Computed values

Compound & Case & Theory & Remark & Result \\
\hline
polar orthorhombic (space group No. 29) HfO2 with Al on 6.25% of cation sites, compensating V_O on 1.56% and uncompensated V_O on 1.56% of O sites & stress-free, single Hf30Al2O62 special quasirandom structure, collective polarization reversal through the Pbcm intermediate with oxygen crossing the cation planes & r2SCAN meta-GGA & not checked against measurements & switching barrier 171.8 meV per formula unit; energy of the reversed state relative to the start, with the dopants left in place 34.3 meV per formula unit; spontaneous polarization (half the charge switched along c) 72.9 μC/cm² \\
gas-phase reaction HfCl4 + cyclo[NHSiH2NHSiH2] → Hf(NHSiH2NHSiH2Cl)Cl3 & second reactant: a molecular model of a silazane ring of two Si; surface modeled: silicon nitride & r²SCAN-D4//ωB97X-D3(BJ) & not checked against measurements; the new group bends back onto the metal, which a surface may not allow; a structure keeps a stray imaginary mode & reaction enthalpy at 298 K -98.5 kJ/mol \\